First-principles data

GGA-PBEsol gives tetragonal Pb3Co2 (space group P-4c2) a spin polarization near E_F of -21.93 % and a maximum spin magnetic moment on a single atom of 0.814 μ_B.
GGA-PBEsol gives AgTlVF6 (space group F-43m) (-1.5% biaxial strain in the (111) plane) a spin polarization near E_F of 100 %, a maximum spin magnetic moment on a single atom of 0.967 μ_B, an elastic strain energy of 0.696 meV atom⁻¹ and an average in-plane stress (tensile positive) of -0.317 GPa.
GGA-PBEsol gives orthorhombic Al2CoFe5 (space group Pbam) (constrained to the Fe5CoGa2 lattice) a spin polarization near E_F of -45.25 % and a maximum spin magnetic moment on a single atom of 2.368 μ_B.
rMS-RPBEl gives rhombohedral VFeSc2O6 (space group R3) (-2.4% (0001) biaxial strain, out-of-plane dimension fixed) a spin polarization near E_F of -13.43 % and a maximum spin magnetic moment on a single atom of 2.606 μ_B.
r²SCAN gives rhombohedral AlCo4Hf3 (space group R-3m) (constrained to the Hf3Ru4Al lattice) (remark: doubtful: two programs disagree under PBEsol) a spin polarization near E_F of 93.41 %.
LDA gives tetragonal Sn2AuNi9 (space group P4/mmm) (remark: doubtful: the smearing may have much effect on the result) a spin polarization near E_F of -7.55 % and a maximum spin magnetic moment on a single atom of 0.144 μ_B.
GGA-PBEsol predicts that tetragonal Al5Ti4Sc (space group P4/mmm) has a spin polarization near E_F of 5.60 % and a maximum spin magnetic moment on a single atom of 0.248 μ_B.
HSE06 gives Nb2Ru7Co3 (space group Pm) (remark: doubtful: the cells may be in different spin or electronic states, so their differences needn't come from the stated change) a spin polarization near E_F of -4.86 % and a maximum spin magnetic moment on a single atom of 2.254 μ_B.
r²SCAN predicts that monoclinic CoFe5MnGe (space group P2/m) (+1% isotropic strain within the (100) plane) has a spin polarization near E_F of -28.74 %, a maximum spin magnetic moment on a single atom of 2.953 μ_B, an elastic strain energy of 2.632 meV atom⁻¹ and an average in-plane stress (tensile positive) of 3.520 GPa.
WC predicts that tetragonal RuCo3Y2Ge4 (space group P-4m2) has a spin polarization near E_F of 22.49 % and a maximum spin magnetic moment on a single atom of 0.437 μ_B.
r²SCAN predicts that trigonal PbCuF6 (space group P-3) (remark: doubtful) has a spin polarization near E_F of -4.89 % and a ΔE relative to the R-3 configuration of 35.61 meV atom⁻¹.
r²SCAN predicts that rhombohedral Co3AsO8 (space group R-3m) has a spin polarization near E_F of -74.39 % and a maximum spin magnetic moment on a single atom of 0.492 μ_B.
r²SCAN gives Ba3Ni2O6 (space group I4/mmm) a spin polarization near E_F of 26.67 % and a maximum spin magnetic moment on a single atom of 0.962 μ_B.
HSE06 predicts that tetragonal NiMn3Y2Si4 (space group P-4m2) (remark: doubtful) has a spin polarization near E_F of -17.25 %.
r²SCAN gives tetragonal ordered Ba0.5Sr0.5FeO3 (space group P4/mmm) (sheared by +4.5% between the [001] and [100] axes) (remark: doubtful) a spin polarization near E_F of 29.77 %.
GGA-PBEsol gives cubic Sm3LaN4 (space group Pm-3m) (-2.4% strain applied along the [110] axis) a spin polarization near E_F of 98.73 %, a maximum spin magnetic moment on a single atom of 5.074 μ_B, an elastic strain energy of 5.723 meV atom⁻¹ and a uniaxial tensile stress (negative in compression) of -4.742 GPa.
r²SCAN gives hexagonal AlAuNd (space group P-62m) a spin polarization near E_F of 60.69 % and a maximum spin magnetic moment on a single atom of 2.912 μ_B.
WC gives hexagonal WMnP2 (space group P63/mmc) (remark: doubtful) a spin polarization near E_F of -7.67 %.
LDA predicts that tetragonal Zn2CoY3 (space group P4/mmm) has a spin polarization near E_F of -7.58 % and a maximum spin magnetic moment on a single atom of 0.260 μ_B.
r²SCAN gives rhombohedral RuFeCa3O8 (space group R3m) (constrained to the Ba3FeRuO8 lattice) (remark: doubtful) a spin polarization near E_F of 61.29 %.
WC gives tetragonal NiPt6Fe (space group P4/mmm) (-1% isotropic strain within the (001) plane) (remark: doubtful) a spin polarization near E_F of -22.56 %.
r²SCAN predicts that SrCaCoMoO6 (space group P42/m) (remark: doubtful: two programs disagree under PBEsol) has a spin polarization near E_F of -96.69 %.
GGA-PBEsol gives orthorhombic FeMn5 (space group Cmmm) (remark: doubtful: the run may have ended in a false, metastable or unconverged electronic or spin state) a spin polarization near E_F of -5.64 %, a VRH shear modulus G of 127.5 GPa, a VRH Young's modulus of 315.6 GPa and a maximum spin magnetic moment on a single atom of 1.501 μ_B.
HISS gives tetragonal Al5Co4W (space group P4/mmm) a spin polarization near E_F of -3.89 % and a maximum spin magnetic moment on a single atom of 1.204 μ_B.
r²SCAN gives cubic AlCuPtRu (space group F-43m) (remark: doubtful) a spin polarization near E_F of -46.65 %, an elastic modulus C11 of 172.0 GPa, an elastic modulus C12 of 213.8 GPa, an elastic modulus C44 of 74.34 GPa and a maximum spin magnetic moment on a single atom of 0.818 μ_B.
GGA-PBEsol predicts that tetragonal Fe5Pt4Mn (space group P4/m) has a spin polarization near E_F of -34.81 %.
GGA-PBEsol predicts that Co3Mn2Pd2Ni (space group P-4m2) (remark: doubtful) has a spin polarization near E_F of -28.53 %.
r²SCAN+rVV10 gives Co2Ga2Se5 (space group P-3m1) (at 4.5 GPa) a spin polarization near E_F of 99.64 % and a maximum spin magnetic moment on a single atom of 1.134 μ_B.
LDA predicts that tetragonal MnTiTe8 (space group P422) (remark: doubtful) has a spin polarization near E_F of 31.54 %.
rVV10 gives trigonal ordered TaReS1.5Te2.5 (space group P3m1) (remark: doubtful: a missing or small moment may come from starting with too little spin, or none) a spin polarization near E_F of 7.14 % and a maximum spin magnetic moment on a single atom of 0.515 μ_B.
r²SCAN gives orthorhombic Co6FeMn5 (space group Cmmm) (remark: doubtful) a spin polarization near E_F of 55.50 %.
SOGGA gives monoclinic In3Cd2ZnMn (space group C2/m) a spin polarization near E_F of -13.55 % and a maximum spin magnetic moment on a single atom of 3.586 μ_B.